Ru₃ScSi₂ [P6/mmm] | DFT (r2SCAN) (remark: the magnetic order is undecided) | magnetic moment: 0.2 μB per atom
AlLiO₂ [I4₁/amd] | DFT (r2SCAN) | magnetic moment: 0.0 μB per atom
AlNi₂O₄ [Cmmm] | DFT (r2SCAN) | magnetic moment: 0.0 μB per atom
InHg₁₀Ba₃ [Immm] | r2SCAN+rVV10 | magnetic moment: 0.0 μB per atom